When lead interstitial in amorphous SiO2 (charge state q = +2, lowest-energy site per supercell, averaged over supercells) is calculated with r2SCAN (remark: a learned potential made the glass), the Bader charge of Pb is 1.58 e and the M_tot is 0 μB.

When Pb on Si's site at the single Shockley stacking fault (4,2) on (0001) in SiC in P63mc (6H polytype, Zhdanov numbers counted towards the Si face, charge 0) is calculated with r2SCAN, the lead Bader net charge at the nearest site to the fault plane is 1.16 e, the nearest-neighbour distance of Pb at the site closest to the fault plane is 2.148 angstrom, the Bader charge of Pb far from the fault is 1.16 e, the Pb nearest-neighbour distance far from the fault plane is 2.151 angstrom and the relaxation volume Ω_rel in the bulk-like region distant from the fault is 12.4 Å^3.

We ran r2SCAN on an interstitial Pb atom in porous organosilicate glass (SiCOH) with two methyls per three Si atoms (q = +1 e, averaged over the simulation cells) (remark: the glass is a bond-switching model; a saddle is unconfirmed) and found that its atoms-in-molecules charge of Pb at the migration TS is 0.84 e, its total magnetisation at the diffusion saddle point is 1 μB, its nearest-neighbour distance of Pb at the migration saddle point is 2.56 angstrom and its host strain energy at the saddle point of the hop is 0.63 eV.

When Pb_Cu at the (111) extrinsic stacking fault in copper in Fm-3m is calculated with r2SCAN, the lead Bader net charge at the nearest site to the fault plane is 0.12 e, the nearest-neighbour distance of Pb at the site closest to the fault plane is 2.632 angstrom, the Bader charge of Pb far from the fault is 0.13 e, the Pb nearest-neighbour distance far from the fault plane is 2.633 angstrom and the relaxation volume Ω_rel in the bulk-like region distant from the fault is 14.4 Å^3.

We ran r2SCAN on Pb on Ir's site at the top of the slip by 1/6[11-2] on (111) in Ir in Fm-3m and found that its lead Bader net charge at the nearest site to the fault plane is 0.80 e, its nearest-neighbour distance of Pb at the site closest to the fault plane is 2.74 angstrom, its Bader charge of Pb far from the fault is 0.82 e, its Pb nearest-neighbour distance far from the fault plane is 2.778 angstrom and its relaxation volume Ω_rel in the bulk-like region distant from the fault is 7.4 Å^3.